Formula  Space group  Case  Method  Remark  Result
PH₃ on clean monoclinic WO₃(001)  -  coverage 0.92 per nm², intact  ωB97M-V//r2SCAN+rVV10  not checked against measurements  adsorbate binding energy Eb (more negative = stronger binding) -0.83 eV
4H-SiC  P63mc  Ti on C's site, 4H polytype, hexagonal (h) C site, charge +1, 1 unpaired electron, Ti relaxed off the site, like an interstitial beside a vacancy, no free-carrier scattering, 1e20 defects/cm³  r2SCAN + T-matrix and Boltzmann transport  this method missed its lab check on dopants that give free carriers; the defect's scattering is probably a little low; leaves out scattering by the defect's spin or reorientation  phonon thermal conductivity normal to the c-axis at 300 K 166 W/(m·K); lattice thermal conductivity along the c axis at 300 K 150 W/(m·K)
reaction Ru(chd)(CO)3* → Ru(CO)3* + chd* on Al-terminated RuAl(100) precovered with 22.3 Ru per nm²  -  1.61 nm² cell, chd: 1,3-cyclohexadiene  harmonic transition-state theory on optB88-vdW//rev-vdW-DF2  the same calculation in rev-vdW-DF2 missed its lab check on clean surfaces' barriers; the barrier may be too high, as the path starts above the reactants' lowest state; the program warned about an electronic state; the search may have missed a lower arrangement of the layer; may be too fast, as any rise to the separated fragments isn't counted  log10 of the reactive uptake coefficient per gas-surface collision at T = 300 °C 0.0
wurtzite AlN  P63mc  C on N's site next to Mg on Al's site, charge -1, spin 1/2, about C3v symmetry  PBEsol on HSE06 geometries  -  net unpaired spin on all aluminum atoms combined 0.06 electrons; net unpaired spin on all carbon atoms combined 0.61 electrons; net unpaired spin on all magnesium atoms combined 0.07 electrons; net unpaired spin on all nitrogen atoms combined 0.25 electrons